Computed values

Formula & Symmetry & Functional & Remark & Mean Hf-site bond distance (CN = 5) [Å] \\
\hline
monoclinic HfWO$_5$ & Pm & PBEsol & - & 2.040 \\
orthorhombic Pb$_3$HfTi$_2$O$_9$ & Pmm2 & PBE & doubtful & 2.047 \\